DFT results

| formula | symmetry | method | offset of the lowest direct gap above the band gap computed with DD-r²SCANH [eV] |
|---|---|---|---|
| ScAlCO | R-3m, No. 166 | DD-r²SCANH | 1.05 |
| Cs2Sn2O3 | R3m, No. 160 | DD-r²SCANH with spin-orbit coupling | 0.22 |
| LiRaF3 | Pm-3m | DD-r²SCANH with spin-orbit coupling | 0.00 |
| cotunnite-type calcium hydride | Pnma, No. 62 | DD-r²SCANH | 0.83 |